crystal & system & theory & remark & E_form at the VBM (q = +2) [eV] & E_form at the VBM (q = +1) [eV] & E_form at the VBM (q = 0) [eV] & E_form at the VBM (q = -1) [eV] & E_form at the VBM (q = -2) [eV] & E_form at the VBM (q = -3) [eV] \\
\hline
YAB (YAB) & B monovacancy, site 9e at 0.56 0 0.5, in the growth that favours it most & r2SCAN with HSE06 band edges & further charges may be stable & 1.76 & 2.67 & 5.25 & 7.31 & 10.79 & 14.53 \\